{"formula": "B2H6 adsorbed on hydroxylated monoclinic HfO2(-111), with 2.3 terminal OH, 2.3 bridging OH and 2.3 H2O per nm²", "case": "molecular adsorbate, areal density 0.76 nm⁻²", "xc": "rev-vdW-DF2//r²SCAN+rVV10", "remark": "not checked against measurements", "binding energy to the surface (negative if bound) [eV]": -0.39}
{"formula": "the gas-phase protolysis Si(CH3)3(N(CH3)2) + HCl → SiCl(CH3)2(N(CH3)2) + CH4", "xc": "transition-state theory with Eckart tunneling on ωB97M-V//ωB97X-D3(BJ)", "remark": "this method missed its lab check on rates", "log10 P_rxn (per collision, T = 100 °C, high-pressure limit)": -22.4, "log10 P_rxn (per collision, T = 200 °C, high-pressure limit)": -18.7, "log10 P_rxn (per collision, T = 300 °C, high-pressure limit)": -16.2, "log10 P_rxn (per collision, T = 400 °C, high-pressure limit)": -14.5}
{"formula": "antipolar orthorhombic (Pbca) Hf0.5Zr0.5O2 with Ge on 6.25% of the cation sites", "case": "clamped to the polar phase's (001) plane at -1% biaxial strain, in its own lowest orientation, one quasi-random Hf15Zr15Ge2O64 cell", "xc": "r²SCAN+rVV10", "remark": "not checked against measurements", "total energy relative to the ferroelectric orthorhombic (Pca2_1) film [meV per formula unit]": 1.3}
{"formula": "rutile-phase TiO2 containing 2 Al in place of Ti and 1 vacant O site per 8 formula units", "case": "(110) film with in-plane lattice fixed to SnO2, most favorable arrangement found, P1 symmetry, a ≤ b in the ideal rutile frame, one domain, fixed-cell response at 0 K", "xc": "LDA", "remark": "the same calculation in r2SCAN+rVV10 missed its lab check; the cell is polar, so this may be a frozen ferroelectric's response; r2SCAN+rVV10 missed a lab check of how strain shifts anatase's soft mode; undoped rutile TiO2 comes out much too soft", "induced polarization along the film normal at E = 1 MV/cm (softer bias polarity) [μC/cm²]": 4.09, "capacitive energy density at 1 MV/cm (E ⊥ film plane, softer bias direction) [J/cm³]": 2.06}